First-principles data

MeSH adsorbed on amorphous SiO2 with 2.1 OSiMe3 and 2.1 OH per nm², not dissociated, surface concentration 0.69E14 cm-2 by ωB97M-V//r²SCAN+rVV10 (remark: not checked against measurements; distant slab atoms move, so it may depend on the cell's size; one small patch, and a learned potential made the glass; the surface is metastable, as it has a lower form) => ΔE_ads (negative means binding) -0.52 eV